{"formula": "ZnGa3ON3", "sg": "P1", "xc": "r²SCAN", "crystal density [g/cm3]": 6.00, "formation energy with respect to competing phases [meV/atom]": 32, "E_coh per atom [eV atom⁻¹]": 4.27}
{"formula": "Ni8La16O33", "sg": "I-4, #82", "xc": "r²SCAN", "crystal density [g/cm3]": 7.06, "formation energy with respect to competing phases [meV/atom]": 11, "E_coh per atom [eV atom⁻¹]": 6.34, "D(E_F) [per eV per atom]": 0.01}